According to r2SCAN, La3Si2 (P4/mbm) has an average formation energy E_f for a vacancy set of 1.02 eV. According to r²SCAN+rVV10, In2Cd3Se6 (R3) has a ΔEf of -0.70 eV/atom. At the r²SCAN+rVV10 level, Pb2SeI2 (R-3m) shows a density ρ of 6.80 g/cm3, a ΔE vs. competing phases of 8 meV atom⁻¹ and an E_coh per atom of 3.06 eV/atom. According to r2SCAN, EuSrO2 (R-3m) has an equilibrium crystal shape (ECS) elongation of 1, an equilibrium morphology flatness of 1, a relative area of the most exposed facet family in the Wulff construction of 98 %, a mean specific surface energy of the Wulff polyhedron of 0.595 J/m2, an energy of formation of a 5 nm nanocrystal of -2.891 eV/atom and an ECS sphericity of 0.81. At the r2SCAN level, AgDyTe2 (P-421m) shows a bulk modulus of 46 GPa. According to r²SCAN+rVV10, Al8Cu4Ca (I4/mmm) has an equilibrium crystal shape (ECS) elongation of 1.06, an equilibrium morphology flatness of 1, a relative area of the most exposed facet family in the Wulff construction of 31 %, a mean specific surface energy of the Wulff polyhedron of 1.37 J/m2, an energy of formation of a 5 nm nanocrystal of -0.123 eV/atom and an ECS sphericity of 0.96. According to r2SCAN, Hf5YN6(10-1) (C2/m) has a surface energy per unit area of 1.56 J/m2. At the r²SCAN+rVV10 level, CdHg2S3(010) (Cc) (remark: perhaps lowered by a distortion) shows a surface energy per unit area of 0.45 J/m2.